DFT results

VASP (PBEsol, Makov-Payne) gives the complex of 3-fold coordinated O with neighboring Nb and Si in HfO2 for Δμ(O) = −3 eV a thermal depth of the first trapped electron of 1.20 eV, a first-electron optical trap depth of 1.90 eV, a defect correlation energy U of 0.632 eV and a binding energy E_bind of -0.136 eV.